Calculated properties

## Cu(acac)2–O<sub>3</sub>–H<sub>2</sub> thermal ALD process for Cu on Cu(111), doses: 10 Pa for 2 s then 100 Pa for 10 s then 100 Pa for 10 s, with 5 s purges, acac: acetylacetonate
a mean-field microkinetic model on r²SCAN+rVV10//rev-vdW-DF2 (worse than guessing on published processes) results
remark: this model missed its lab check; the precursor already loosens a ligand as it lands; the model has no sink for the precursor's carbon, so any that stays limits growth; saturation is unsure, as dense layers rebuild the surface; self-limited growth
net Cu growth per cycle (100 °C): 0.76 atoms/nm²
net Cu growth per cycle (200 °C): 1.9 atoms/nm²
net Cu growth per cycle (300 °C): 3.9 atoms/nm²